When In2PSb (R-3m) is calculated with LDA (remark: doubtful), the mean Fermi velocity is 10.48 10⁵ m/s.
When AuIn (Fm-3m, no. 225) is calculated with PBE (remark: doubtful), the mean Fermi velocity is 13.12 10⁵ m/s.
When ZrS2 (zirconium disulfide) (Fm-3m, no. 225) is calculated with GFN1-xTB (tight binding), the mean Fermi velocity is 0.909 10⁵ m/s and the energy relative to the P42/nmc structure is 31.35 meV/atom.
When FeCoMnNi (Pmmm, no. 47) (in the FeCoPtNi lattice) is calculated with PBEsol, the mean Fermi velocity is 2.262 10⁵ m/s and the largest spin moment on one atom is 2.904 μB.